Simulation summary

According to HSE12, a neutral Pd vacancy in PtPd2Cu9 (P4/mmm) (48-atom cell) has a N(E) within ~0.4 eV of E_F of 0.221 states/eV per atom.
At the LDA (VWN) level, rhombohedral Ti₂ZrS₃Se₃ (#146) shows a N(E) within ~0.4 eV of E_F of 0.294 states/eV per atom.
According to PBEsol, Co6HfZr2Si6 (Fmmm) has a N(E) within ~0.4 eV of E_F of 0.564 states/eV per atom.
According to PBEsol, a neutral Hf-site vacancy in hexagonal HfNi₃Ge₂ (#194) (calculated in a cell of 36 atoms) has a N(E) within ~0.4 eV of E_F of 0.595 states/eV per atom.
At the rev-vdW-DF2 level, rhombohedral Li₂IrBr₆ (#148) shows a N(E) within ~0.4 eV of E_F of 0.659 states/eV per atom.
According to LAK, a neutral Au-site vacancy in tetragonal Pd₅AuIn₂ (#139) (calculated in a cell of 32 atoms) has a N(E) within ~0.4 eV of E_F of 0.430 states/eV per atom.
At the HISS level, TaRh2 (I41/amd) shows a N(E) within ~0.4 eV of E_F of 0.360 states/eV per atom.
At the WC level, Zr3Pt (Pm-3n) shows a N(E) within ~0.4 eV of E_F of 1.106 states/eV per atom.
According to PBEsol, monoclinic TiCu₆Al₆ (#12) has a N(E) within ~0.4 eV of E_F of 0.326 states/eV per atom.
According to TPSS, a neutral Ir-site vacancy (next to 8 Ir and 4 Rh) in tetragonal Ir₃Rh₂ (#139) (calculated in a cell of 25 atoms) has a N(E) within ~0.4 eV of E_F of 1.117 states/eV per atom.
According to r2SCAN+SOC, a neutral Zn-site vacancy in trigonal LaAuZnAs₂ (#156) (calculated in a cell of 45 atoms) has a N(E) within ~0.4 eV of E_F of 0.173 states/eV per atom.
At the v2-sregTM level, monoclinic PtCuTe₄ (#10) shows a N(E) within ~0.4 eV of E_F of 0.494 states/eV per atom.
At the r²SCAN level, a Pt atom occupying an Ir lattice site in tetragonal Ta₂NbIr (#131) (1 of 8 replaced) shows a N(E) within ~0.4 eV of E_F of 0.619 states/eV per atom.
At the r2SCAN+SOC level, a neutral Ti antisite on the Ta site (site 1 of 2) in rhombohedral TiTaC (#160) (calculated in a cell of 24 atoms) shows a N(E) within ~0.4 eV of E_F of 0.598 states/eV per atom.
According to optB88-vdW, rhombohedral LiIrPb₂O₆ (#146) has a N(E) within ~0.4 eV of E_F of 0.377 states/eV per atom.
At the vdW-DF-cx level, cubic Zr₃Zn₃N (#227) shows a N(E) within ~0.4 eV of E_F of 0.655 states/eV per atom.
At the LDA level, a neutral Ni antisite on the Al site in tetragonal NiAgAl₂ (#123) (calculated in a cell of 32 atoms) shows a N(E) within ~0.4 eV of E_F of 0.332 states/eV per atom.
According to PBEsol, V substituting for Mo in MoCuAl4 (P4/mmm) (1 in 4) has a N(E) within ~0.4 eV of E_F of 0.530 states/eV per atom, an electron spin polarization in an energy window around E_F of 1.59 % and a maximum site-projected spin moment of 0.371 μB.
At the r2SCAN+rVV10 level, a neutral Nb-site vacancy in tetragonal ScNbSi (#139) (calculated in a cell of 30 atoms) shows a N(E) within ~0.4 eV of E_F of 0.812 states/eV per atom.
According to r²SCAN, Hf2C (P-3m1) has a N(E) within ~0.4 eV of E_F of 0.635 states/eV per atom, an arithmetic mean of the Voigt and Reuss shear moduli of 66.06 GPa, an E_VRH of 172.5 GPa, a stiffness matrix element C11 of 342.8 GPa, a stiffness matrix element C12 of 69.02 GPa and a stiffness matrix element C13 of 55.64 GPa.
At the HISS level, a Zr atom occupying a Pd lattice site in B20 PdAl (1 of 16 replaced) shows a N(E) within ~0.4 eV of E_F of 0.186 states/eV per atom.
At the PBEsol level, trigonal Al₄N₂PAs (#156) shows a N(E) within ~0.4 eV of E_F of 0.061 states/eV per atom.
At the LDA level, SrHfSb2 (R-3m) shows a N(E) within ~0.4 eV of E_F of 0.259 states/eV per atom.
According to HSE12s, the neutral N interstitial in tetragonal Mg₂AuAg (#123) (calculated in a cell of 32 atoms) has a N(E) within ~0.4 eV of E_F of 0.255 states/eV per atom.